Computed values

Within rev-vdW-DF2, Si-terminated tetragonal WSi2(112) with 6.4 Br per nm² preadsorbed plus a further adsorbed Br atom (slab area 1.24 × 10⁻¹⁴ cm² per cell) (remark: the surface itself rearranges; the layer rearranges into a higher form than its reference, and a lower one may exist; the layer has a lower arrangement that the search missed) is found to have a shortest interfacial Br–Si bond, adsorbate Br to surface Si of 2.23 Å.

Si-terminated tetragonal MoSi2(112) with 6.5 Br per nm² preadsorbed plus a further adsorbed Br atom (slab area 1.24 × 10⁻¹⁴ cm² per cell) was studied in rev-vdW-DF2 (remark: the surface itself rearranges; the layer has a lower arrangement that the search missed), where its shortest interfacial Br–Si bond, adsorbate Br to surface Si equals 2.35 Å and its shortest interfacial Br–Mo bond, adsorbate Br to surface Mo equals 2.70 Å.